Simulation summary

When a Cr interstitial defect complexed with Au on a lattice site in silicon (charge 0, spin 3/2, about C3v symmetry, nucleus: Si with 4 Si at 2.36 Å, 6.07 Å from the atom with the most spin, mean of 6 alike) is calculated with PBEsol on HSE06 geometries (remark: may be spin-contaminated; sensitive to the k-mesh; the isotropic part lacks core polarization), the A_iso(²⁹Si) is 3.63 MHz and the anisotropic ²⁹Si hyperfine constant b (A∥ = a + 2b) is 0.66 MHz.
We ran DD-PBE0 on HSE06 geometries on a P-on-C substitution complexed with a Mg-on-Si substitution in 4H-silicon carbide (4H polytype, charge 0, spin 1/2, on the quasi-cubic site of C and the quasi-cubic site of Si, about Cs symmetry, nucleus: Si with 4 C at 1.87 to 1.91 Å, 1.88 Å from the atom with the most spin) (remark: the isotropic part lacks core polarization) and found that its A_iso(²⁹Si) is 22.6 MHz and its anisotropic ²⁹Si hyperfine constant b (A∥ = a + 2b) is -0.76 MHz.